When the etch step (*O)2SiF2 + HF(g) + HF(g) → (*O)SiF3 + *OH + HF(g) (HF breaking the Si-O back bond, with a second HF as the proton's relay; once the site has reacted with 1 HF) on α-cristobalite SiO2(101) with 4.9 F per nm² (1.63 nm² cell) is calculated with RPBE//r2SCAN+rVV10 (remark: not checked against measurements), the co-adsorption energy of both molecules before reaction (negative if bound) is -0.13 eV, the reaction energy (from the separated reactants to the separated products) is 0.14 eV, the reaction energy (from the separated reactants to the separated products, at the best site found) is -0.29 eV and the reaction energy (from the separated reactants to the adsorbed products, before desorption) is 0.13 eV.